First-principles data

(C4H8O2)(Br2) [C2/m] / vdW-DF2 / total magnetic moment per atom 0.0 μB/atom
orthorhombic ScW3ReB5 [Cmcm] / r2SCAN / bulk modulus B 316 GPa
ZnFeRhO4 [Imma] / r2SCAN+U / largest local moment 4.00 μ_B / volume magnetization μ0M 0.00 T / FM stabilisation energy against the most favourable competing order -7 meV per magnetic atom
RhPd8As [Cmcm] / PBE / volumetric mass density 10.92 g/cm3 / energy above the lowest-energy combination of other phases 20 meV/atom / cohesive energy Ec 3.98 eV atom⁻¹ / DOS at EF 1.52 per eV per atom